First-principles data

Q: What does rev-vdW-DF2 give for the formation of Hhfac* and CH3O* from hfac* and CH3OH* on Ir(211) (Hhfac: hexafluoroacetylacetone (enol), hfac: hexafluoroacetylacetonate)?
A: The O-H distance in the transition state (breaking bond) is 1.18 Å, the O-H distance in the transition state (forming bond) is 1.29 Å, the magnitude of the transition state's imaginary frequency (rigid slab) is 756 cm-1, the net Bader charge on the adsorbate in the transition state is -1.12 e and the zero-point correction to the forward barrier is -0.12 eV.